Simulation summary

1T-PdS₂ by vdW-DF-C09 -> average DOS within approximately ±0.4 eV of the Fermi level 0.333 states/eV per atom
GaFe₄Ti₃ in P4/mmm, no. 123, neutral Fe-site vacancy (V_Fe) (8-fold site), 32-site supercell by SOGGA11 (remark: doubtful: a label or description may not fit the structure that was computed) -> average DOS within approximately ±0.4 eV of the Fermi level 0.550 states/eV per atom
LiO8 in P-1, Ca substituting for Li, 1 in 4 by HSE06+D3(BJ) (remark: doubtful: a missing or small moment may come from starting with too little spin, or none) -> average DOS within approximately ±0.4 eV of the Fermi level 0.126 states/eV per atom
IrLaCa in Pnma, no. 62, Ca-site Sr (Sr_Ca), substitution level 1/8 by PBEsol -> average DOS within approximately ±0.4 eV of the Fermi level 0.629 states/eV per atom
PtRh₂Y₅ in Fmmm, no. 69, neutral Rh-site vacancy (V_Rh), 32-site supercell by r2SCAN+rVV10 -> average DOS within approximately ±0.4 eV of the Fermi level 0.834 states/eV per atom
Mo₄Hf₂CN₅ in C2, no. 5, neutral antisite Mo on the Hf sublattice (Mo_Hf), 36-site supercell by HISS -> average DOS within approximately ±0.4 eV of the Fermi level 0.255 states/eV per atom
AlZrSr₂O₆ in Fm3̄m, no. 225 by HSEsol -> average DOS within approximately ±0.4 eV of the Fermi level 0.352 states/eV per atom
Y₈CN₃ in R3̄m, no. 166, Y-site La (La_Y) (next to 3 N), substitution level 1/32 by r2SCAN+SOC -> average DOS within approximately ±0.4 eV of the Fermi level 0.700 states/eV per atom
Ti₅Se₂S₂ in C2/m, no. 12 by TM -> average DOS within approximately ±0.4 eV of the Fermi level 0.739 states/eV per atom
AlGa₂Ca₅ in Fmmm, no. 69, neutral interstitial He atom (Heᵢ), 32-site supercell by r2SCAN+SOC -> average DOS within approximately ±0.4 eV of the Fermi level 0.697 states/eV per atom
W₃Ta₂C₅ in Cm, no. 8 by MN15-L -> average DOS within approximately ±0.4 eV of the Fermi level 0.473 states/eV per atom
GaY₆Te₅ in C2/m, no. 12 by HSE06 -> average DOS within approximately ±0.4 eV of the Fermi level 0.378 states/eV per atom